According to HSE, Na5H4F (R-3m) (+1% biaxial strain in the (0001) plane) has an atomic volume of 13.8 A^3/atom.